Q: What does DFT-r2SCAN give for Re3TaTi (No. 42) (-1.2% (001) biaxial strain)?
A: The longest distance from Ta to its first shell of neighbours is 2.747 Å and the strain normal to the (001) plane is 1.060 %.

Q: What does DFT-r2SCAN give for Ru2TaTi (No. 51) (+1% (010) biaxial strain)?
A: The longest distance from Ta to its first shell of neighbours is 3.243 Å and the strain normal to the (010) plane is -0.789 %.

Task: estimate the r2SCAN+D3(BJ) result for TaMo2S3Se3 (Cm) (+1.5% biaxial strain in the (001) plane).
Answer: longest distance from Ta to its first shell of neighbours 2.582 Å and strain normal to the (001) plane -0.480 %

Task: estimate the DFT-r2SCAN result for C4TaW2Zr (No. 12) (under 1.5 GPa).
Answer: longest distance from Ta to its first shell of neighbours 2.280 Å and change in volume -0.461 %